First-principles data

1. LuInCl6 [C2]: PET-MAD-S 1.6+D3(BJ) (machine-learned potential) energy difference ΔE with respect to the C2/c ordered configuration 1.707 meV/atom
2. TiGe [P2_13]: LDA theoretical energy band gap 0.00 eV
3. GeGaPSe [P3m1]: HSE06+D3(BJ) formation energy per atom -0.32 eV per atom
4. Sc2TlInSe4 [P2/m]: PET-MAD-S 1.6 (machine-learned potential) bulk modulus B 44 GPa